{"formula": "GdRh2In", "sg": "I4/mmm", "xc": "HISS", "theoretical electronic band gap [eV]": 0.0}
{"formula": "rhombohedral silver aluminum disulfide", "sg": "R-3m, no. 166", "case": "+1% biaxial strain parallel to (0001)", "xc": "r2SCAN", "strain along the (0001) plane normal [%]": -0.271}